Relaxed structures from a DFT study of MoCl5 adsorbed on GaN(0001), with OH on three in four of the top Ga atoms and H2O on the rest

They can include metastable forms and reference structures, such as a clean host or a free molecule. Learned potentials proposed many of the starting structures, and made any amorphous part.

A slab (Cl5Ga48H24MoN48O12, net moment 1 μB), relaxed in r2SCAN+rVV10 with the first 57 atoms held:
138
Lattice="11.0056 0 0 -5.5028 9.5311 0 0 0 33" pbc="T T F"
H 1.828 0.011 5
H -0.904 1.588 5.001
H 1.827 3.166 5.001
H 7.331 3.188 5
H 4.599 4.765 5.001
H 7.33 6.343 5
H 1.828 6.365 5.001
H -0.904 7.942 5.001
H 1.827 9.52 5.001
N 7.339 0.003 6.021
N 4.586 1.588 5.954
N 10.085 1.588 6.021
N 1.836 3.18 6.021
N 7.339 3.174 6.02
N -0.917 4.766 5.954
N 4.582 4.765 6.021
N -3.667 6.357 6.02
N 1.836 6.351 6.021
N -0.921 7.942 6.021
N 4.586 7.942 5.954
N -3.667 9.528 6.02
Ga 3.708 0.068 6.604
Ga 0.917 1.588 6.64
Ga 6.341 1.589 6.604
Ga 3.708 3.109 6.604
Ga -1.795 3.245 6.604
Ga 0.839 4.766 6.604
Ga 6.42 4.765 6.64
Ga -1.795 6.286 6.604
Ga 3.708 6.422 6.604
Ga 0.917 7.942 6.64
Ga 6.342 7.943 6.604
Ga 3.708 9.463 6.603
N 3.668 0 8.56
N 9.171 0 8.56
N 0.917 1.589 8.56
N 6.42 1.589 8.56
N -1.834 3.177 8.56
N 3.668 3.177 8.56
N 0.917 4.766 8.56
N 6.42 4.766 8.56
N -1.834 6.354 8.56
N 3.668 6.354 8.56
N -4.586 7.943 8.56
N 0.917 7.943 8.56
Ga 1.834 0 9.198
Ga 7.337 0 9.198
Ga -0.917 1.589 9.198
Ga 4.586 1.589 9.198
Ga 1.834 3.177 9.198
Ga 7.337 3.177 9.198
Ga -0.917 4.766 9.198
Ga 4.586 4.766 9.198
Ga -3.668 6.354 9.198
Ga 1.834 6.354 9.198
Ga -0.917 7.943 9.198
Ga 4.586 7.943 9.198
N 4.604 1.596 11.146
N 10.084 1.579 11.139
N 1.84 3.171 11.127
N 7.327 3.164 11.144
N -0.917 4.764 11.132
N 4.58 4.785 11.136
N 7.336 6.342 11.128
N -0.907 7.94 11.145
N -3.668 9.525 11.124
N 1.829 6.37 11.152
N 4.578 7.956 11.156
N 1.833 9.529 11.169
Ga 3.673 0.007 11.763
Ga 9.165 0.007 11.835
Ga 0.917 1.581 11.76
Ga 6.425 1.58 11.84
Ga 3.68 3.188 11.772
Ga 9.167 3.174 11.768
Ga 0.923 4.762 11.759
Ga 6.413 4.757 11.782
Ga -1.838 6.351 11.773
Ga 3.662 6.37 11.81
Ga 6.422 7.931 11.768
Ga 0.914 7.951 11.837
N 3.671 0.018 13.681
N 0.93 1.575 13.685
N 3.682 3.201 13.703
N 9.17 3.176 13.691
N 0.922 4.744 13.691
N 6.408 4.753 13.703
N -1.841 6.338 13.718
N -4.563 7.922 13.7
N 9.168 0.023 13.817
N 6.429 1.57 13.839
N 3.651 6.388 13.767
N 0.903 7.954 13.816
Ga 1.853 3.167 14.285
Ga -0.918 4.753 14.281
Ga 7.333 6.333 14.337
Ga -3.655 9.528 14.283
Ga -0.889 1.625 14.384
Ga 4.565 1.597 14.378
Ga 7.35 3.191 14.391
Ga 4.585 4.781 14.381
Ga 1.816 6.331 14.392
Ga 4.619 7.95 14.403
Ga -0.958 7.954 14.38
Ga 1.843 9.515 14.502
O 4.114 1.649 16.148
O -0.469 2.109 16.108
O 1.489 5.948 16.148
O -1.579 7.995 16.081
O 5.113 8.14 16.145
O 2.021 2.924 16.17
O 7.691 3.498 16.159
O -0.736 4.755 16.189
O 4.798 4.918 16.191
O 7.169 6.006 16.233
O -3.675 9.375 16.183
H 2.913 2.358 16.331
H 1.209 2.424 16.444
H -0.721 3.788 16.437
H 7.507 5.045 16.369
H 0.172 5.199 16.384
H 6.192 5.86 16.412
H -4.516 8.849 16.402
H -2.823 8.821 16.366
O 1.909 9.368 16.427
H 3.99 5.045 16.702
H -0.931 1.64 16.837
H 7.19 3.008 16.836
H -0.977 7.91 16.846
H 4.785 1.675 16.857
H 1.874 6.465 16.875
H 4.503 7.942 16.876
Cl 6.205 1.834 18.337
Mo 1.941 9.295 18.252
Cl 3.203 7.244 18.356
Cl 9.492 0.916 18.543
Cl 0.016 7.947 18.53
Cl 1.893 9.366 20.564

A slab (Cl5Ga48H24MoN48O12, net moment 1 μB), relaxed in r2SCAN+rVV10 with the first 57 atoms held:
138
Lattice="11.0056 0 0 -5.5028 9.5311 0 0 0 33" pbc="T T F"
H 1.828 0.011 5
H -0.904 1.588 5.001
H 1.827 3.166 5.001
H 7.331 3.188 5
H 4.599 4.765 5.001
H 7.33 6.343 5
H 1.828 6.365 5.001
H -0.904 7.942 5.001
H 1.827 9.52 5.001
N 7.339 0.003 6.021
N 4.586 1.588 5.954
N 10.085 1.588 6.021
N 1.836 3.18 6.021
N 7.339 3.174 6.02
N -0.917 4.766 5.954
N 4.582 4.765 6.021
N -3.667 6.357 6.02
N 1.836 6.351 6.021
N -0.921 7.942 6.021
N 4.586 7.942 5.954
N -3.667 9.528 6.02
Ga 3.708 0.068 6.604
Ga 0.917 1.588 6.64
Ga 6.341 1.589 6.604
Ga 3.708 3.109 6.604
Ga -1.795 3.245 6.604
Ga 0.839 4.766 6.604
Ga 6.42 4.765 6.64
Ga -1.795 6.286 6.604
Ga 3.708 6.422 6.604
Ga 0.917 7.942 6.64
Ga 6.342 7.943 6.604
Ga 3.708 9.463 6.603
N 3.668 0 8.56
N 9.171 0 8.56
N 0.917 1.589 8.56
N 6.42 1.589 8.56
N -1.834 3.177 8.56
N 3.668 3.177 8.56
N 0.917 4.766 8.56
N 6.42 4.766 8.56
N -1.834 6.354 8.56
N 3.668 6.354 8.56
N -4.586 7.943 8.56
N 0.917 7.943 8.56
Ga 1.834 0 9.198
Ga 7.337 0 9.198
Ga -0.917 1.589 9.198
Ga 4.586 1.589 9.198
Ga 1.834 3.177 9.198
Ga 7.337 3.177 9.198
Ga -0.917 4.766 9.198
Ga 4.586 4.766 9.198
Ga -3.668 6.354 9.198
Ga 1.834 6.354 9.198
Ga -0.917 7.943 9.198
Ga 4.586 7.943 9.198
N 4.605 1.598 11.146
N 10.081 1.581 11.14
N 1.838 3.172 11.125
N 7.328 3.161 11.147
N -0.92 4.764 11.131
N 4.583 4.784 11.136
N 7.338 6.341 11.129
N -0.907 7.94 11.143
N -3.668 9.525 11.121
N 1.831 6.368 11.153
N 4.579 7.956 11.155
N 1.832 9.53 11.17
Ga 3.673 0.01 11.758
Ga 9.165 0.006 11.837
Ga 0.915 1.581 11.754
Ga 6.425 1.58 11.847
Ga 3.678 3.189 11.772
Ga 9.168 3.177 11.783
Ga 0.914 4.761 11.756
Ga 6.416 4.754 11.784
Ga -1.835 6.35 11.78
Ga 3.669 6.368 11.806
Ga 6.424 7.931 11.764
Ga 0.914 7.952 11.827
N 3.67 0.019 13.673
N 0.927 1.576 13.675
N 3.676 3.202 13.702
N 9.169 3.177 13.707
N 0.916 4.748 13.688
N 6.412 4.749 13.706
N -1.836 6.338 13.722
N -4.561 7.923 13.696
N 9.165 0.014 13.818
N 3.662 6.381 13.769
N 0.904 7.944 13.808
N 6.426 1.564 13.853
Ga 1.847 0.002 14.275
Ga 1.843 3.168 14.273
Ga 1.824 6.326 14.323
Ga 7.338 6.333 14.322
Ga -0.891 1.618 14.386
Ga 4.554 1.596 14.386
Ga 7.352 3.187 14.407
Ga -0.92 4.747 14.351
Ga 4.591 4.766 14.389
Ga 4.626 7.949 14.407
Ga -0.964 7.955 14.368
Ga 1.842 9.504 14.506
O 4.094 1.813 16.133
O -0.443 2.042 16.102
O 5.147 8.12 16.144
O -1.462 8.222 16.088
O 1.909 2.978 16.17
O 7.684 3.491 16.186
O -0.694 4.984 16.174
O 4.839 4.957 16.183
O 1.554 5.955 16.154
O 7.225 6.027 16.231
O -3.668 9.403 16.178
H 0.593 5.51 16.345
H 2.763 2.423 16.361
H 1.052 2.479 16.387
H 7.526 5.053 16.367
H 6.254 5.936 16.442
H -4.5 8.866 16.404
H -2.799 8.889 16.375
O 1.901 9.278 16.425
H -0.869 4.15 16.635
H 10.064 1.624 16.833
H 7.14 3.021 16.841
H 4.091 4.792 16.765
H -0.99 7.806 16.832
H 4.652 1.476 16.853
H 1.976 6.393 16.931
H 4.539 7.907 16.873
Mo 1.917 9.191 18.25
Cl 3.243 7.152 18.316
Cl 6.132 1.667 18.356
Cl 9.431 0.872 18.531
Cl 0.064 7.734 18.531
Cl 1.91 9.21 20.564

A slab (Cl5Ga48H24MoN48O12, net moment 1 μB), relaxed in r2SCAN+rVV10 with the first 57 atoms held:
138
Lattice="11.0056 0 0 -5.5028 9.5311 0 0 0 33" pbc="T T F"
H 1.828 0.011 5
H -0.904 1.588 5.001
H 1.827 3.166 5.001
H 7.331 3.188 5
H 4.599 4.765 5.001
H 7.33 6.343 5
H 1.828 6.365 5.001
H -0.904 7.942 5.001
H 1.827 9.52 5.001
N 7.339 0.003 6.021
N 4.586 1.588 5.954
N 10.085 1.588 6.021
N 1.836 3.18 6.021
N 7.339 3.174 6.02
N -0.917 4.766 5.954
N 4.582 4.765 6.021
N -3.667 6.357 6.02
N 1.836 6.351 6.021
N -0.921 7.942 6.021
N 4.586 7.942 5.954
N -3.667 9.528 6.02
Ga 3.708 0.068 6.604
Ga 0.917 1.588 6.64
Ga 6.341 1.589 6.604
Ga 3.708 3.109 6.604
Ga -1.795 3.245 6.604
Ga 0.839 4.766 6.604
Ga 6.42 4.765 6.64
Ga -1.795 6.286 6.604
Ga 3.708 6.422 6.604
Ga 0.917 7.942 6.64
Ga 6.342 7.943 6.604
Ga 3.708 9.463 6.603
N 3.668 0 8.56
N 9.171 0 8.56
N 0.917 1.589 8.56
N 6.42 1.589 8.56
N -1.834 3.177 8.56
N 3.668 3.177 8.56
N 0.917 4.766 8.56
N 6.42 4.766 8.56
N -1.834 6.354 8.56
N 3.668 6.354 8.56
N -4.586 7.943 8.56
N 0.917 7.943 8.56
Ga 1.834 0 9.198
Ga 7.337 0 9.198
Ga -0.917 1.589 9.198
Ga 4.586 1.589 9.198
Ga 1.834 3.177 9.198
Ga 7.337 3.177 9.198
Ga -0.917 4.766 9.198
Ga 4.586 4.766 9.198
Ga -3.668 6.354 9.198
Ga 1.834 6.354 9.198
Ga -0.917 7.943 9.198
Ga 4.586 7.943 9.198
N 10.089 1.586 11.123
N 1.839 3.182 11.141
N 7.327 3.168 11.145
N -0.905 4.774 11.13
N 4.582 4.758 11.143
N 7.316 6.347 11.137
N 1.839 6.365 11.133
N -0.917 7.946 11.142
N 4.58 7.95 11.136
N -3.659 9.523 11.144
N 7.335 0.004 11.15
N 4.596 1.585 11.17
Ga -1.83 3.183 11.746
Ga 9.171 0.002 11.803
Ga 0.916 1.585 11.754
Ga 6.433 1.578 11.842
Ga 3.669 3.173 11.799
Ga 0.931 4.785 11.79
Ga 6.411 4.754 11.796
Ga -1.851 6.351 11.752
Ga 3.674 6.362 11.792
Ga 0.925 7.943 11.792
Ga 6.4 7.941 11.803
Ga -1.829 9.53 11.799
N 9.178 0.039 13.739
N 0.92 1.582 13.671
N -1.819 3.2 13.663
N 6.409 4.737 13.743
N 0.944 4.799 13.738
N -1.868 6.343 13.683
N 3.69 6.347 13.709
N 0.894 7.937 13.72
N 6.386 7.944 13.738
N 6.442 1.57 13.838
N 3.657 3.156 13.775
N -1.821 9.523 13.794
Ga -0.911 1.619 14.297
Ga 1.801 3.173 14.306
Ga -0.909 4.77 14.291
Ga 7.309 6.352 14.344
Ga -0.922 7.896 14.283
Ga -3.691 9.527 14.335
Ga 4.595 1.588 14.393
Ga 7.389 3.188 14.383
Ga 4.581 4.776 14.36
Ga 1.894 6.419 14.47
Ga 4.51 7.955 14.496
Ga 1.869 9.448 14.511
O 2.747 7.968 15.58
O -0.784 1.835 16.139
O 7.888 3.502 16.135
O -0.661 7.431 16.121
O 1.706 0.279 16.159
O 1.446 2.894 16.196
O -0.807 4.96 16.15
O 4.265 5.043 16.152
O 7.244 6.485 16.185
O 4.377 1.735 16.329
H 0.418 2.571 16.271
O 1.861 5.69 16.325
H -0.817 6.404 16.285
H 1.85 2.016 16.428
H 5.947 7.327 16.45
O 5.234 8.048 16.36
H 9.418 2.285 16.455
H -1.601 4.519 16.508
H 1.205 5.005 16.54
H 2.817 5.327 16.454
H 2.757 7.958 16.543
H 5.776 8.874 16.473
H 7.334 5.615 16.595
H -3.178 9.322 16.729
H 7.255 3.278 16.834
H 4.776 4.581 16.835
Cl 6.897 0.535 16.859
H -0.994 7.955 16.89
Mo 4.77 1.555 18.056
Cl -1.825 8.95 18.337
Cl 5.854 3.656 18.376
Cl 2.951 2.462 19.066
Cl 6.027 0.87 19.861

A slab (Cl5Ga48H24MoN48O12, net moment 1 μB), relaxed in r2SCAN+rVV10 with the first 57 atoms held:
138
Lattice="11.0056 0 0 -5.5028 9.5311 0 0 0 33" pbc="T T F"
H 1.828 0.011 5
H -0.904 1.588 5.001
H 1.827 3.166 5.001
H 7.331 3.188 5
H 4.599 4.765 5.001
H 7.33 6.343 5
H 1.828 6.365 5.001
H -0.904 7.942 5.001
H 1.827 9.52 5.001
N 7.339 0.003 6.021
N 4.586 1.588 5.954
N 10.085 1.588 6.021
N 1.836 3.18 6.021
N 7.339 3.174 6.02
N -0.917 4.766 5.954
N 4.582 4.765 6.021
N -3.667 6.357 6.02
N 1.836 6.351 6.021
N -0.921 7.942 6.021
N 4.586 7.942 5.954
N -3.667 9.528 6.02
Ga 3.708 0.068 6.604
Ga 0.917 1.588 6.64
Ga 6.341 1.589 6.604
Ga 3.708 3.109 6.604
Ga -1.795 3.245 6.604
Ga 0.839 4.766 6.604
Ga 6.42 4.765 6.64
Ga -1.795 6.286 6.604
Ga 3.708 6.422 6.604
Ga 0.917 7.942 6.64
Ga 6.342 7.943 6.604
Ga 3.708 9.463 6.603
N 3.668 0 8.56
N 9.171 0 8.56
N 0.917 1.589 8.56
N 6.42 1.589 8.56
N -1.834 3.177 8.56
N 3.668 3.177 8.56
N 0.917 4.766 8.56
N 6.42 4.766 8.56
N -1.834 6.354 8.56
N 3.668 6.354 8.56
N -4.586 7.943 8.56
N 0.917 7.943 8.56
Ga 1.834 0 9.198
Ga 7.337 0 9.198
Ga -0.917 1.589 9.198
Ga 4.586 1.589 9.198
Ga 1.834 3.177 9.198
Ga 7.337 3.177 9.198
Ga -0.917 4.766 9.198
Ga 4.586 4.766 9.198
Ga -3.668 6.354 9.198
Ga 1.834 6.354 9.198
Ga -0.917 7.943 9.198
Ga 4.586 7.943 9.198
N -0.918 1.588 11.138
N 4.587 1.595 11.14
N 1.836 3.169 11.135
N 7.341 3.175 11.138
N -0.92 4.764 11.143
N 4.582 4.777 11.137
N -3.662 6.345 11.135
N -0.913 7.939 11.142
N 4.583 7.948 11.143
N -3.666 9.528 11.132
N 7.334 0 11.16
N 1.831 6.361 11.15
Ga 3.675 0.002 11.778
Ga 9.178 0.006 11.806
Ga 0.913 1.58 11.775
Ga 6.415 1.601 11.799
Ga -1.832 3.174 11.803
Ga 3.674 3.186 11.785
Ga 0.914 4.757 11.768
Ga 6.416 4.758 11.78
Ga -1.83 6.352 11.799
Ga 3.671 6.365 11.799
Ga 0.908 7.945 11.809
Ga 6.422 7.933 11.765
N 3.676 0.002 13.709
N 0.92 1.568 13.709
N -1.827 3.164 13.744
N 3.671 3.198 13.726
N 0.92 4.742 13.707
N 6.41 4.757 13.701
N -4.572 7.925 13.7
N 9.181 0.007 13.76
N 6.405 1.609 13.752
N -1.83 6.345 13.752
N 3.663 6.38 13.755
N 0.9 7.938 13.779
Ga 7.336 0.014 14.345
Ga 1.841 3.159 14.297
Ga 1.829 6.332 14.31
Ga 7.332 6.335 14.31
Ga -3.657 9.519 14.289
Ga -0.905 1.587 14.435
Ga 4.566 1.598 14.39
Ga 7.342 3.187 14.393
Ga -0.916 4.742 14.385
Ga 4.591 4.775 14.396
Ga -0.944 7.949 14.428
Ga 4.612 7.952 14.403
O -0.465 1.833 16.197
O 4.216 1.759 16.185
O 1.917 2.887 16.2
O 7.604 3.569 16.181
O 4.81 4.937 16.193
O -0.638 4.995 16.183
O 1.672 5.984 16.166
O 7.219 6.083 16.224
O 5.097 8.072 16.163
O -1.291 8.252 16.203
O -3.639 9.291 16.198
H 2.77 2.354 16.393
H 7.429 5.073 16.356
H 0.756 5.575 16.41
H -4.488 8.793 16.439
H -2.791 8.779 16.429
Cl 7.32 0.285 16.509
H 1.081 2.382 16.45
H 6.259 6.112 16.461
H 4.466 0.973 16.692
H -0.964 4.282 16.745
H 4.015 4.883 16.732
H 7.037 3.088 16.795
H 10.041 1.367 16.884
H 2.085 6.549 16.889
H -0.873 7.707 16.892
H 4.417 7.968 16.851
O 2.987 7.343 17.857
Cl 0.26 7.064 18.912
Cl 9.76 0.139 19.196
Mo 2.342 8.268 19.158
Cl 6.542 0.607 19.587
Cl 2.832 7.281 21.108

A slab (Cl5Ga48H24MoN48O12, net moment 1 μB), relaxed in r2SCAN+rVV10 with the first 57 atoms held:
138
Lattice="11.0056 0 0 -5.5028 9.5311 0 0 0 33" pbc="T T F"
H 1.828 0.011 5
H -0.904 1.588 5.001
H 1.827 3.166 5.001
H 7.331 3.188 5
H 4.599 4.765 5.001
H 7.33 6.343 5
H 1.828 6.365 5.001
H -0.904 7.942 5.001
H 1.827 9.52 5.001
N 7.339 0.003 6.021
N 4.586 1.588 5.954
N 10.085 1.588 6.021
N 1.836 3.18 6.021
N 7.339 3.174 6.02
N -0.917 4.766 5.954
N 4.582 4.765 6.021
N -3.667 6.357 6.02
N 1.836 6.351 6.021
N -0.921 7.942 6.021
N 4.586 7.942 5.954
N -3.667 9.528 6.02
Ga 3.708 0.068 6.604
Ga 0.917 1.588 6.64
Ga 6.341 1.589 6.604
Ga 3.708 3.109 6.604
Ga -1.795 3.245 6.604
Ga 0.839 4.766 6.604
Ga 6.42 4.765 6.64
Ga -1.795 6.286 6.604
Ga 3.708 6.422 6.604
Ga 0.917 7.942 6.64
Ga 6.342 7.943 6.604
Ga 3.708 9.463 6.603
N 3.668 0 8.56
N 9.171 0 8.56
N 0.917 1.589 8.56
N 6.42 1.589 8.56
N -1.834 3.177 8.56
N 3.668 3.177 8.56
N 0.917 4.766 8.56
N 6.42 4.766 8.56
N -1.834 6.354 8.56
N 3.668 6.354 8.56
N -4.586 7.943 8.56
N 0.917 7.943 8.56
Ga 1.834 0 9.198
Ga 7.337 0 9.198
Ga -0.917 1.589 9.198
Ga 4.586 1.589 9.198
Ga 1.834 3.177 9.198
Ga 7.337 3.177 9.198
Ga -0.917 4.766 9.198
Ga 4.586 4.766 9.198
Ga -3.668 6.354 9.198
Ga 1.834 6.354 9.198
Ga -0.917 7.943 9.198
Ga 4.586 7.943 9.198
N 1.839 0.001 11.132
N 4.591 1.593 11.138
N 10.086 1.589 11.14
N 1.832 3.172 11.136
N 7.339 3.173 11.141
N -0.917 4.761 11.144
N 4.58 4.777 11.135
N 7.342 6.343 11.132
N -0.914 7.939 11.144
N 4.582 7.949 11.145
N 1.83 6.362 11.15
N 1.831 9.529 11.156
Ga 3.678 0.005 11.778
Ga 9.172 0.007 11.806
Ga 0.912 1.583 11.775
Ga 6.418 1.593 11.804
Ga -1.834 3.175 11.805
Ga 3.673 3.182 11.778
Ga 0.916 4.763 11.778
Ga 6.412 4.757 11.779
Ga -1.831 6.349 11.792
Ga 3.667 6.363 11.8
Ga -4.581 7.935 11.756
Ga 0.91 7.947 11.813
N 3.68 0.009 13.713
N 0.918 1.572 13.712
N 3.669 3.189 13.708
N 0.922 4.753 13.725
N 6.403 4.756 13.701
N -1.835 6.338 13.742
N -4.564 7.93 13.688
N 9.174 0.012 13.761
N 6.409 1.597 13.758
N 9.175 3.167 13.751
N 3.662 6.38 13.756
N 0.899 7.942 13.777
Ga 1.849 3.166 14.294
Ga 1.836 6.343 14.339
Ga 7.323 6.333 14.297
Ga -3.655 9.522 14.282
Ga 7.331 0.01 14.389
Ga -0.907 1.588 14.426
Ga 4.571 1.607 14.388
Ga 7.329 3.187 14.384
Ga -0.92 4.749 14.389
Ga 4.579 4.771 14.409
Ga -0.95 7.946 14.403
Ga 4.613 7.954 14.372
O 5.123 8.08 16.121
O 4.227 1.824 16.181
O -0.561 1.924 16.204
O 1.848 2.926 16.205
O 7.312 3.593 16.175
O -0.685 4.974 16.209
O 4.424 4.968 16.189
O 7.243 6.131 16.211
O 1.518 6.217 16.204
O -1.346 8.145 16.192
O -3.615 9.35 16.199
H 1.01 2.41 16.431
H 2.688 2.423 16.445
H 7.269 5.128 16.419
H 0.713 5.635 16.436
H -2.775 8.814 16.416
H -4.453 8.868 16.476
Cl 7.38 0.153 16.567
H 6.431 6.495 16.63
H 4.581 1.126 16.747
H -0.862 4.157 16.695
H 4.668 4.177 16.684
H -1.212 7.348 16.72
H 7.536 2.895 16.799
H 4.437 8.07 16.802
H 10.155 1.275 16.869
H 2.149 6.415 16.947
O 3.127 7.054 18.088
Cl 10.151 0.19 18.921
Cl 6.274 6.976 19.054
Mo 4.007 7.468 19.468
Cl 3.971 5.54 20.725
Cl 2.599 8.422 21.001

A slab (Cl5Ga48H24MoN48O12, net moment 1 μB), relaxed in r2SCAN+rVV10 with the first 57 atoms held:
138
Lattice="11.0056 0 0 -5.5028 9.5311 0 0 0 33" pbc="T T F"
H 1.828 0.011 5
H -0.904 1.588 5.001
H 1.827 3.166 5.001
H 7.331 3.188 5
H 4.599 4.765 5.001
H 7.33 6.343 5
H 1.828 6.365 5.001
H -0.904 7.942 5.001
H 1.827 9.52 5.001
N 7.339 0.003 6.021
N 4.586 1.588 5.954
N 10.085 1.588 6.021
N 1.836 3.18 6.021
N 7.339 3.174 6.02
N -0.917 4.766 5.954
N 4.582 4.765 6.021
N -3.667 6.357 6.02
N 1.836 6.351 6.021
N -0.921 7.942 6.021
N 4.586 7.942 5.954
N -3.667 9.528 6.02
Ga 3.708 0.068 6.604
Ga 0.917 1.588 6.64
Ga 6.341 1.589 6.604
Ga 3.708 3.109 6.604
Ga -1.795 3.245 6.604
Ga 0.839 4.766 6.604
Ga 6.42 4.765 6.64
Ga -1.795 6.286 6.604
Ga 3.708 6.422 6.604
Ga 0.917 7.942 6.64
Ga 6.342 7.943 6.604
Ga 3.708 9.463 6.603
N 3.668 0 8.56
N 9.171 0 8.56
N 0.917 1.589 8.56
N 6.42 1.589 8.56
N -1.834 3.177 8.56
N 3.668 3.177 8.56
N 0.917 4.766 8.56
N 6.42 4.766 8.56
N -1.834 6.354 8.56
N 3.668 6.354 8.56
N -4.586 7.943 8.56
N 0.917 7.943 8.56
Ga 1.834 0 9.198
Ga 7.337 0 9.198
Ga -0.917 1.589 9.198
Ga 4.586 1.589 9.198
Ga 1.834 3.177 9.198
Ga 7.337 3.177 9.198
Ga -0.917 4.766 9.198
Ga 4.586 4.766 9.198
Ga -3.668 6.354 9.198
Ga 1.834 6.354 9.198
Ga -0.917 7.943 9.198
Ga 4.586 7.943 9.198
N 1.839 -0.001 11.13
N 4.594 1.592 11.136
N 10.081 1.589 11.144
N 1.832 3.171 11.129
N 7.34 3.174 11.144
N -0.923 4.763 11.144
N 4.582 4.774 11.131
N 7.341 6.346 11.137
N 1.831 6.364 11.15
N -0.909 7.939 11.147
N 4.584 7.952 11.139
N 1.832 9.527 11.162
Ga 3.679 0.004 11.777
Ga 9.173 0.001 11.814
Ga 0.911 1.583 11.766
Ga 6.42 1.593 11.808
Ga -1.835 3.179 11.815
Ga 3.672 3.179 11.77
Ga 0.914 4.761 11.767
Ga 6.412 4.757 11.777
Ga -1.83 6.353 11.798
Ga 3.675 6.366 11.789
Ga 0.912 7.946 11.824
Ga 6.42 7.939 11.761
N 3.68 0.007 13.708
N 0.918 1.574 13.697
N 3.666 3.184 13.699
N 0.921 4.747 13.7
N 6.398 4.76 13.706
N 3.679 6.38 13.731
N -4.573 7.939 13.695
N 6.411 1.597 13.763
N 9.171 3.175 13.769
N -1.838 6.35 13.752
N 0.909 7.937 13.805
N 3.676 9.529 13.773
Ga 1.839 3.165 14.281
Ga 1.844 6.326 14.312
Ga 7.326 6.341 14.284
Ga -3.656 9.53 14.274
Ga 7.34 0.015 14.407
Ga -0.902 1.589 14.413
Ga 4.568 1.601 14.388
Ga 7.325 3.19 14.4
Ga -0.905 4.759 14.413
Ga 4.571 4.766 14.371
Ga -0.94 7.948 14.426
Ga 4.614 7.947 14.406
O -0.431 5.04 16.142
O -0.437 1.683 16.179
O 4.266 1.884 16.183
O 1.859 2.929 16.183
O 7.315 3.651 16.18
O 4.296 4.934 16.176
O 2.009 6.1 16.186
O 7.109 6.217 16.201
O 5.13 7.899 16.18
O -1.29 8.309 16.19
O -3.567 9.346 16.187
H 2.694 2.43 16.436
H 7.065 5.234 16.433
H 2.86 5.588 16.426
H 6.24 6.683 16.412
H -2.686 8.835 16.398
H 1.024 2.442 16.46
H -4.384 8.878 16.494
Cl 7.415 0.25 16.581
H 1.206 5.669 16.579
H 4.577 1.161 16.743
H 4.442 4.124 16.683
H 9.886 1.494 16.831
H 7.269 2.932 16.82
H -1.077 4.987 16.853
H -0.812 7.84 16.9
H 4.45 7.839 16.885
O 3.47 7.553 18.286
Cl 0.097 7.005 18.681
Cl 2.316 4.738 19.058
Mo 2.37 7.086 19.46
Cl 1.759 9.141 20.358
Cl 3.499 6.629 21.387
